DFT results

AlN, Mg(Al)–Y(Al) center, q = -1 by DFT (r2SCAN) => Bader partial charge q on one nitrogen atom lying 1.4 Å from the defect center -2.22 e, Bader partial charge q on one nitrogen atom lying 2.0 Å from the defect center -2.37 e, average net Bader charge of 2 nitrogen atoms at a distance of 2.8 Å from the defect centre -2.28 e, average net Bader charge of 3 aluminum atoms at a distance of 2.8 Å from the defect centre 2.40 e, average net Bader charge of 2 nitrogen atoms at a distance of 3.1 Å from the defect centre -2.37 e, Bader partial charge q on one nitrogen atom lying 3.6 Å from the defect center -2.30 e